{"formula": "Rb₂LiMnH₆", "sg": "P3̄m1", "xc": "GGA-PBEsol", "bulk modulus [GPa]": 17}
{"formula": "Ti₄WRu₃(1 1 0) slab", "sg": "P4/mmm", "case": "film thickness 10.8 Å", "xc": "HSE06 hybrid DFT", "remark": "doubtful: it includes the strain energy of another functional's geometry", "surface energy [J/m²]": 3.06}
{"formula": "V₂WSi₆", "sg": "C222", "xc": "GGA-PBEsol", "bulk modulus [GPa]": 203}
{"formula": "CsKNa₂SeTe", "sg": "P4mm", "xc": "GGA-PBEsol", "bulk modulus [GPa]": 18}
{"formula": "LaCoGe₂(0 0 1) slab", "sg": "Cmcm", "case": "film thickness 12.6 Å", "xc": "HSE06 hybrid DFT", "remark": "doubtful: it includes the strain energy of another functional's geometry", "surface energy [J/m²]": 1.27}
{"formula": "FeCo4Ni7", "sg": "P-1", "case": "(001) surface, 12.0 Å film", "xc": "DFT-LDA", "net moment [μB per atom]": 1.14}
{"formula": "LaRhNiSnAs", "sg": "P4/nmm", "case": "neutral antisite arsenic on the rhodium sublattice (As_Rh), vs. pure elements, 30 atoms/cell", "xc": "HSE06 hybrid DFT", "remark": "doubtful: it includes the strain energy of another functional's geometry", "defect formation energy [eV]": 1.05}
{"formula": "Y₂ScGe₂(1 0 0) slab", "sg": "P4/mbm", "case": "film thickness 7.3 Å", "xc": "HISS", "theoretical band gap [eV]": 0.00}